First-principles data

formula & space group & system & method & result & measured \\
\hline
Sr3AlO & Pm-3m & - & DFT-PBEsol & lattice constant a 5.110 Å; density 3.806 g/cm³; mean distance to the nearest neighbour 2.767 Å; mean distance from Al to its 12 nearest neighbours 3.613 Å & - \\
WV$_3$Ta$_2$ & No. 166 & - & DFT (r2SCAN) & lattice constant a 5.074 Å; lattice constant c 12.51 Å; density 12.48 g/cm³; mean distance to the nearest neighbour 2.685 Å & - \\
MgZn2S2Se & P3m1 & +1% biaxial strain in the (0001) plane & DFT-PBEsol & lattice constant a 3.959 Å; lattice constant c 9.574 Å; density 3.810 g/cm³; mean distance to the nearest neighbour 2.360 Å; shortest distance from Se to its first shell of neighbours 2.439 Å; longest distance from Se to its first shell of neighbours 2.577 Å & - \\
Ba$_4$GeP & No. 123 & - & DFT (r2SCAN) & lattice constant a 5.559 Å; lattice constant c 7.834 Å; density 4.478 g/cm³; mean distance to the nearest neighbour 3.381 Å; mean distance from P to its 8 nearest neighbours 3.371 Å & - \\
Sr2SnO2SeS & Cm & -0.5% biaxial strain in the (100) plane & DFT (r2SCAN) & lattice constant a 12.18 Å; lattice constant b 3.872 Å; lattice constant c 7.136 Å; density 5.026 g/cm³; mean distance to the nearest neighbour 2.318 Å; shortest distance from Sn to its first shell of neighbours 1.984 Å & - \\
TlNb$_2$ & No. 139 & - & DFT (r2SCAN) & lattice constant a 3.519 Å; lattice constant c 9.536 Å; density 10.97 g/cm³; mean distance to the nearest neighbour 2.883 Å & - \\
InTlSr$_2$Br$_5$Cl & No. 1 & - & DFT (r2SCAN) & lattice constant a 8.023 Å; lattice constant b 8.062 Å; lattice constant c 8.133 Å; density 4.035 g/cm³; mean distance to the nearest neighbour 3.033 Å & - \\
KTaO3 & Amm2 & - & DFT (r2SCAN) & lattice constant a 3.990 Å; lattice constant b 5.643 Å; lattice constant c 5.643 Å; density 7.006 g/cm³; mean distance to the nearest neighbour 2.157 Å; mean distance from Ta to its 6 nearest neighbours 1.995 Å & KTaO3 (cubic perovskite, Pm-3m): density = 7.012 g/cm³ \\
GaCd$_2$CuSe$_4$ & No. 82 & - & hybrid DFT (HSE06) & lattice constant a 5.900 Å; lattice constant c 11.66 Å; density 5.516 g/cm³; mean distance to the nearest neighbour 2.490 Å; shortest distance from Ga to its first shell of neighbours 2.431 Å; longest distance from Ga to its first shell of neighbours 2.431 Å & - \\
Li2Ba2ZrS5 & C2/m & -0.5% biaxial strain in the (001) plane & DFT (r2SCAN) & lattice constant a 13.59 Å; lattice constant b 4.008 Å; lattice constant c 9.727 Å; density 3.839 g/cm³; mean distance to the nearest neighbour 2.549 Å; shortest distance from Zr to its first shell of neighbours 2.535 Å & - \\
Zn$_2$Mg$_2$S$_3$Te & No. 38 & at p = 4 GPa & DFT (r2SCAN) & lattice constant a 3.931 Å; lattice constant b 7.973 Å; lattice constant c 11.24 Å; density 3.800 g/cm³; mean distance to the nearest neighbour 2.380 Å & - \\
β-cristobalite-type GeO2 & I-42d & +2% biaxial strain in the (001) plane & DFT (r2SCAN) & lattice constant a 5.159 Å; lattice constant c 7.396 Å; density 3.530 g/cm³; mean distance to the nearest neighbour 1.749 Å; shortest distance from O to its first shell of neighbours 1.749 Å; longest distance from O to its first shell of neighbours 1.749 Å & unstrained GeO2 (rutile, P42/mnm): density = 6.26 g/cm³ (X-ray) \\
Ca$_4$N$_2$ClI & No. 187 & - & hybrid DFT (HSE06) & lattice constant a 3.725 Å; lattice constant c 13.93 Å; density 3.480 g/cm³; mean distance to the nearest neighbour 2.632 Å; shortest distance from Ca to its first shell of neighbours 2.464 Å; longest distance from Ca to its first shell of neighbours 2.466 Å & - \\
inverse perovskite AlSc$_3$N & - & - & DFT (r2SCAN) & lattice constant a 4.412 Å; density 3.400 g/cm³; mean distance to the nearest neighbour 2.389 Å & a = 4.4 Å (cubic) \\
Ba2IrBiO6 & P-1 & - & DFT-PBEsol & lattice constant a 5.919 Å; lattice constant b 5.926 Å; lattice constant c 5.970 Å; density 8.528 g/cm³; mean distance to the nearest neighbour 2.147 Å & - \\
Al$_6$Zn$_2$Ni & No. 189 & - & DFT (r2SCAN) & lattice constant a 6.965 Å; lattice constant c 3.192 Å; density 4.351 g/cm³; mean distance to the nearest neighbour 2.517 Å & - \\
CuKCl$_2$ & No. 166 & +1% equibiaxial strain in (0001) & DFT (r2SCAN) & lattice constant a 4.821 Å; lattice constant c 21.32 Å; density 2.015 g/cm³; mean distance to the nearest neighbour 2.355 Å; shortest distance from Cu to its first shell of neighbours 2.092 Å; longest distance from Cu to its first shell of neighbours 2.092 Å & - \\
Sn$_3$Si$_5$ & No. 8 & - & DFT (r2SCAN) & lattice constant a 13.75 Å; lattice constant b 4.141 Å; lattice constant c 7.179 Å; density 4.091 g/cm³; mean distance to the nearest neighbour 2.448 Å; β of the conventional cell 99.57 ° & - \\
In$_3$Rh$_2$La & No. 191 & - & DFT (r2SCAN) & lattice constant a 5.902 Å; lattice constant c 4.306 Å; density 8.810 g/cm³; mean distance to the nearest neighbour 2.856 Å; mean distance from In to its 8 nearest neighbours 2.848 Å & - \\
AlWO$_4$ & No. 65 & - & DFT (r2SCAN) & lattice constant a 6.334 Å; lattice constant b 6.638 Å; lattice constant c 2.825 Å; density 7.685 g/cm³; mean distance to the nearest neighbour 1.896 Å; mean distance from O to its 3 nearest neighbours 1.933 Å & AlWO4 (C2/m): density = 7.69 g/cm³ (single crystal) \\
Pb$_2$NaKBr$_6$ & No. 146 & uniaxially strained by +1.6% along [1$\bar{1}$00] & DFT (r2SCAN) & lattice constant a 7.871 Å; lattice constant c 20.46 Å; density 4.387 g/cm³; mean distance to the nearest neighbour 3.034 Å; shortest distance from Pb to its first shell of neighbours 3.009 Å; longest distance from Pb to its first shell of neighbours 3.071 Å & - \\
PbSn$_4$GeSi$_2$ & No. 8 & -1.5% equibiaxial strain in (001) & DFT (r2SCAN) & lattice constant a 14.34 Å; lattice constant b 4.292 Å; lattice constant c 7.749 Å; density 5.724 g/cm³; mean distance to the nearest neighbour 2.583 Å; shortest distance from Si to its first shell of neighbours 2.399 Å & - \\
Ir$_3$Cu & No. 65 & uniaxially strained by +2.4% along [100] & DFT-PBEsol & lattice constant a 5.441 Å; lattice constant b 7.555 Å; lattice constant c 2.666 Å; density 19.40 g/cm³; mean distance to the nearest neighbour 2.666 Å; shortest distance from Cu to its first shell of neighbours 2.666 Å & - \\
TiNbSi & No. 139 & - & DFT (r2SCAN) & lattice constant a 3.623 Å; lattice constant c 14.39 Å; density 5.935 g/cm³; mean distance to the nearest neighbour 2.619 Å; mean distance from Ti to its 8 nearest neighbours 2.604 Å & - \\
Ni$_8$CrV & No. 83 & -2.4% equibiaxial strain in (001) & DFT (r2SCAN) & lattice constant a 5.420 Å; lattice constant c 3.551 Å; density 9.113 g/cm³; mean distance to the nearest neighbour 2.411 Å; shortest distance from Cr to its first shell of neighbours 2.406 Å; longest distance from Cr to its first shell of neighbours 2.461 Å & - \\
TlAgSe$_2$ & No. 166 & +2.4% equibiaxial strain in (11$\bar{2}$0) & DFT-PBEsol & lattice constant a 4.061 Å; lattice constant c 19.86 Å; density 8.471 g/cm³; mean distance to the nearest neighbour 2.761 Å; shortest distance from Se to its first shell of neighbours 2.695 Å; longest distance from Se to its first shell of neighbours 2.982 Å & - \\
AlAg$_6$Mg & No. 123 & - & DFT (r2SCAN) & lattice constant a 5.764 Å; lattice constant c 4.104 Å; density 8.505 g/cm³; mean distance to the nearest neighbour 2.862 Å & - \\
Lu$_2$Ba$_3$O$_7$ & No. 139 & at p = 12 GPa & DFT (r2SCAN) & lattice constant a 4.148 Å; lattice constant c 21.21 Å; density 7.955 g/cm³; mean distance to the nearest neighbour 2.219 Å; shortest distance from Ba to its first shell of neighbours 2.464 Å; longest distance from Ba to its first shell of neighbours 2.946 Å & - \\
CaRbCsH$_4$ & No. 107 & - & DFT (r2SCAN) & lattice constant a 4.539 Å; lattice constant c 15.20 Å; density 2.785 g/cm³; mean distance to the nearest neighbour 2.505 Å; shortest distance from Cs to its first shell of neighbours 3.034 Å; longest distance from Cs to its first shell of neighbours 3.249 Å & - \\
NiMnTe$_4$ & No. 10 & - & r²SCAN+rVV10 & lattice constant a 5.580 Å; lattice constant b 3.888 Å; lattice constant c 6.768 Å; density 7.058 g/cm³; mean distance to the nearest neighbour 2.617 Å; mean distance from Mn to its 6 nearest neighbours 2.705 Å & - \\
Ga2NP & R3m & - & DFT-PBEsol & lattice constant a 3.510 Å; lattice constant c 17.49 Å; density 4.924 g/cm³; mean distance to the nearest neighbour 2.064 Å; shortest distance from P to its first shell of neighbours 2.252 Å; longest distance from P to its first shell of neighbours 2.345 Å & - \\
Zn$_2$Mg$_3$Se$_5$ & No. 166 & - & DFT (r2SCAN) & lattice constant a 3.828 Å; lattice constant c 46.86 Å; density 5.013 g/cm³; mean distance to the nearest neighbour 2.693 Å & - \\